First-principles data

crystal & symmetry & case & functional & remark & result \\
\hline
formation of the NH3⁺/Cr(CO)5⁻ ion pair in electron collisions with free Cr(CO)5(NH3) molecules & - & - & B2GP-PLYP-D3(BJ)//ωB97X-D3(BJ) & not checked against measurements; spin-contaminated & thermodynamic threshold (T = 0 K) 9.67 eV \\
Pd2 Si1 & P-62m & Os diffusing by the vacancy mechanism, Pd sublattice, paired with V_Pd, rich limits at the elemental references or the onset of spontaneous vacancy formation, other compounds not considered & DFT-r2SCAN & this method missed its lab check; diffusion in real samples may be far faster & Ea for diffusion, equilibrium cv, Pd-rich 2.94 eV; Ea for diffusion, equilibrium cv, Si-rich 1.90 eV \\
gaseous Ru(dmpd)2 & - & name: bis(2,4-dimethylpentadienyl)ruthenium & G0W0@ωB97X-D3(BJ)//ωB97X-D3(BJ) & not checked against measurements & binding energy of occupied level 7, counted from the highest, with levels of like energy grouped 9.8 eV; binding energy of occupied level 8, counted from the highest, with levels of like energy grouped 10.7 eV; binding energy of occupied level 9, counted from the highest, with levels of like energy grouped 11.6 eV; binding energy of occupied level 10, counted from the highest, with levels of like energy grouped 11.9 eV; binding energy of occupied level 11, counted from the highest, with levels of like energy grouped 12.7 eV; binding energy of occupied level 12, counted from the highest, with levels of like energy grouped 13.1 eV \\
α-quartz SiO2 & - & complex of a Ge atom occupying a Si lattice site and interstitial Cu, q = +1 & DFT-r2SCAN & such values missed their lab check & initial-state ΔEB(Si 2p), defective minus perfect crystal, for a single atom 4.0 Å from the defect centre (lower signed value of 2 site types there) 0.71 eV; Si 2p BE shift vs. defect-free bulk in the initial-state approximation (single atom 4.0 Å from the defect centre, higher-valued of 2 environments at this distance) 1.18 eV \\
diffusion of the interstitial H along the Σ3 (112)[1-10] symmetric tilt grain boundary in fluorite CoSi2 & - & - & RPBE & not checked against measurements & barrier height for diffusive migration along [1-10] 0.36 eV; barrier height for diffusive migration along [11-1] 0.69 eV; excess migration barrier over bulk for the easiest direction 0.15 eV; migration barrier in the easiest direction minus the bulk's, plus the segregation energy -0.29 eV \\
solute Ge atom at the [001] symmetric tilt CSL boundary Σ17(410) in fcc Cu & - & area per solute atom of 0.79 nm² & DFT-PBEsol & only its sign in r2SCAN was checked against measurements & change in Griffith work of interfacial separation per solute atom (Rice-Wang, negative if embrittling), solute at the energetically preferred site on either fracture surface -0.54 eV \\
aqueous cleavage of the Zr-O bond of Zr(OH)3-OZr(OH)3 (a cluster model of ZrO2) by oxalic acid & - & pathway with the entering group first bound to the metal, at 1 M etchant with 3 more explicit waters & ωB97M-V/SMD//B3LYP-D4 & this method missed its lab check; the metal has fewer neighbors than in many solids, so may react far more easily than its film; the metal may hold too few waters; ωB97M-V's barriers on metals are below measured ones; forms with a further bridge, which can be much lower, were left out & largest free energy barrier at 25 °C measured from the reactants or any preceding on- or off-pathway minimum 50.4 kJ mol⁻¹; log10 of the reaction rate per bond in 1/s from the Eyring equation at 25 °C with 1 M etchant 4.0 \\
ordered In0.25Al0.75P & P-43m & Ba atom occupying an Al lattice site, alloy with ordered site occupancies & DD-RSH-CAM & - & nearest-neighbour Ba–P distance, charge state -1 2.91 Å; Δr(Ba) from the lattice site, q = -1 0.41 Å \\
dissociation of adsorbed AlCl3 into adsorbed AlCl2 and Cl on CH2CHCH2-precovered Al/Co-terminated CoAl(110) (3.3 CH2CHCH2/nm²) & - & 0.91 nm² of surface per periodic cell & harmonic transition-state theory on r2SCAN+rVV10//rev-vdW-DF2 & the same calculation in rev-vdW-DF2 missed its lab check on clean surfaces' barriers; the barrier may be too high, as the path starts above the reactants' lowest state; the saddle has no imaginary mode on a rigid slab; the layer rearranges into a higher form than its reference, and a lower one may exist; the slab's lower magnetic state isn't used; may be too fast, as any rise to the separated fragments isn't counted & lg(k_fwd/s⁻¹) at 200 °C 5.6; lg(k_fwd/s⁻¹) at 300 °C 6.8; lg(k_fwd/s⁻¹) at 400 °C 7.6; log10 of the reactive sticking coefficient at 300 °C, neglecting site blocking by the layer 0.0 \\
ordered In0.5Al0.5P & P-4m2 & Re atom occupying an In lattice site & DD-RSH-CAM & - & zero-phonon line for electron capture in charge state +1 1.53 eV; Franck–Condon relaxation energy on electron trapping by the +1 charge state 0.10 eV; emission maximum assuming radiative electron capture by a center of charge +1 1.43 eV; full width at half maximum of the emission band at room temperature for electron capture at charge +1 0.17 eV \\
O-O bond scission in adsorbed O2 to give 2 O* on Ru(10-15) precovered by 8.9 O nm⁻² & - & 1.35 nm² of surface per periodic cell & RPBE//rev-vdW-DF2 & not checked against measurements; the layer rearranges into a higher form than its reference, and a lower one may exist; the search may have missed a lower arrangement of the layer & reaction energy with each species adsorbed separately -2.04 eV \\
MoF6 adsorbed on hydroxylated wurtzite ZnO(10-10), with 3.0 terminal OH, 3.0 bridging OH and 3.0 H2O per nm² & - & coverage 0.75 per nm², intact & HSE06-D3//r2SCAN+rVV10 & not checked against measurements; at best metastable, as a reacted form is lower in r2SCAN+rVV10; a bond of the surface opens & E_ads (negative for stable adsorption) -1.71 eV \\